DFT results

Crystal & Symmetry & System & Theory & Remark & Result & experimental value \\
\hline
IrAg$_{2}$Zn$_{5}$ & C2/m, No. 12 & V$_{Ag}$ (q = 0) defect, calculated in a cell of 32 atoms & GGA-PBEsol & - & average DOS within approximately ±0.4 eV of the Fermi level 0.310 states/eV per atom & - \\
Mn2CoGe & F-43m & Rh substituting for Co, 1 in 8 & r²SCAN & doubtful: the run may have ended in a false, metastable or unconverged electronic or spin state & average DOS within approximately ±0.4 eV of the Fermi level 0.522 states/eV per atom; spin polarisation of the electronic states near the Fermi level -4.95 %; net spin magnetisation per cell 55.97 μ_B; maximum spin magnetic moment on a single atom 3.741 μ_B & - \\
HfPt$_{4}$S$_{4}$Se$_{6}$ & C2/m, No. 12 & - & PBE0-1/3 & - & calculated largest energy gap near the Fermi level 1.794 eV; calculated E$_{gap}$ (HOMO-LUMO) 1.794 eV & - \\
IrAgCu$_{2}$Al$_{4}$ & P3m1, No. 156 & - & HISS & - & average DOS within approximately ±0.4 eV of the Fermi level 0.181 states/eV per atom & - \\
CsHgAlF$_{6}$ & P312, No. 149 & Cs$_{i}$ (q = 0) defect, calculated in a cell of 27 atoms & r2SCAN+D3(BJ)-ATM & - & net spin magnetisation per cell 1 μ_B; maximum spin magnetic moment on a single atom 0.329 μ_B & - \\
HfTa$_{4}$Nb$_{2}$C$_{7}$ & P$\bar{1}$, No. 2 & V$_{Nb}$ (q = 0) defect, calculated in a cell of 28 atoms & GGA-PBEsol & - & average DOS within approximately ±0.4 eV of the Fermi level 0.264 states/eV per atom & - \\
RaCd$_{2}$P$_{2}$ & I4/mmm, No. 139 & - & r²SCAN & - & formation energy per atom -0.6 eV per atom & - \\
ZrVS4 & Pc & (010) surface, 18.1 Å film & HSE03 & doubtful: it includes the strain energy of another functional's geometry & surface energy per unit area 0.8 J/m2 & - \\
Fe$_{4}$IrAl$_{5}$ & - & slab cut parallel to the (110) plane, thickness of about 8 Å, with substitution of the outermost Al by Zn & GGA-PBEsol & - & average distance from each atom to its closest neighbor 2.495 Å; thickness between the outermost atoms 7.150 Å; d$_{NN}$ between a substituted site and the rest of the film 2.524 Å & - \\
Lu3Pd4 & R-3 & neutral Pd vacancy (site 2 of 3), 28-atom cell, Lu-rich & HSE & doubtful: it includes the strain energy of another functional's geometry & formation enthalpy 0.1 eV & - \\
Hf2FeN2 & I4/mmm & - & PET-OMat-S (machine-learned potential) & - & average volume per atom 12 Å³ per atom & - \\
RbAuS2 & P4/mbm & - & rev-vdW-DF2 & - & CBM effective mass 0.66 m₀ & - \\
Hg$_{6}$Cd$_{2}$SeS$_{3}$Te$_{4}$ & Pm, No. 6 & - & GGA-PBEsol & - & formation energy per atom -0.2 eV per atom & - \\
Sc$_{2}$AsO & R$\bar{3}$m, No. 166 & - & GGA-PBEsol & - & K$_{0}$ 123 GPa & - \\
Rb2KRhF6 & Fm-3m & - & B1WC & - & calculated largest energy gap near the Fermi level 4.282 eV; calculated E$_{gap}$ (HOMO-LUMO) 4.282 eV & - \\
SrCaMgP2 & Cmc21 & - & TASK & - & hole effective mass m$_{h}$* harmonically averaged over directions 0.639 m₀ & - \\
Pd$_{2}$NiAu & R$\bar{3}$m, No. 166 & (11$\bar{2}$0) surface plane, film 9.6 angstroms in thickness & HSE & doubtful: it includes the strain energy of another functional's geometry & surface energy per unit area 1.5 J/m2 & - \\
α-lithia & - & - & HSE & - & calculated largest energy gap near the Fermi level 6.660 eV; calculated E$_{gap}$ (HOMO-LUMO) 6.660 eV & band gap = 8.0 eV (single crystal) \\
SrNiTeO$_{6}$ & P312, No. 149 & (11$\bar{2}$0) surface plane, film 10.0 angstroms in thickness & GGA-PBEsol & doubtful: the cells may be in different spin or electronic states, so their differences needn't come from the stated change & ionization potential (IP) 6.0 eV & - \\
TaNb$_{2}$C$_{3}$ & C2/m, No. 12 & V$_{Nb}$ (q = 0) defect (site 3 of 3), 36 atoms per supercell, pure elements as reference & PET-OMat-S (machine-learned potential) & - & formation enthalpy 3.7 eV & - \\
tetra-auricupride (AuCu) & - & In$_{Au}$ defect, 1 of 16 replaced & r2SCAN+D3(BJ)+SOC & - & average DOS within approximately ±0.4 eV of the Fermi level 0.288 states/eV per atom & - \\
Ti$_{3}$AlC & Cmcm, No. 63 & Si$_{C}$ defect, 1 of 6 replaced & HSEsol & - & average DOS within approximately ±0.4 eV of the Fermi level 0.459 states/eV per atom & - \\
Mn2Cr3AlSe8 & R-3m & - & GGA-PBEsol & - & maximum spin magnetic moment on a single atom 4.114 μ_B & - \\
HfZrN2 & P-6m2 & Mo substituting for Zr, 1 in 9 & r²SCAN & - & average DOS within approximately ±0.4 eV of the Fermi level 0.264 states/eV per atom & - \\
Mg8N4HF3 & R-3m & - & GGA-PBEsol & - & average volume per atom 11 Å³ per atom & - \\
AmP & Fm-3m & - & PBEsol+D4 & - & formation energy per atom -1.3 eV per atom & - \\
Sn$_{2}$Se$_{3}$Te & Pmn2$_{1}$, No. 31 & 2D sheet, 2-layer & HSE06+D3(BJ) & doubtful & ionization potential (IP) 5.5 eV & - \\
Mg$_{2}$Si (dimagnesium silicide) & Fm$\bar{3}$m, No. 225 & Pb$_{Mg}$ defect, 1 of 16 replaced & LDA & - & calculated E$_{gap}$ (HOMO-LUMO) 0.000 eV & - \\
In$_{3}$Ga$_{2}$P$_{2}$As$_{3}$ & Cm, No. 8 & C$_{P}$ defect (next to 2 Ga and 2 In), 1 of 6 replaced & HSE & - & energy of substitution 3.6 eV & - \\
Ca$_{3}$Sc$_{2}$HfAs$_{6}$ & C2/m, No. 12 & (0 1 0) surface plane, film 11.8 angstroms in thickness & optPBE-vdW & - & ionization potential (IP) 4.3 eV & - \\
TiSnS$_{3}$Se & Pm, No. 6 & - & r2SCAN+D3(BJ) & - & average volume per atom 22 Å³ per atom & - \\
Mg$_{11}$SbZn$_{6}$S$_{18}$ & P1, No. 1 & - & TASK & - & maximum spin magnetic moment on a single atom 0.318 μ_B & - \\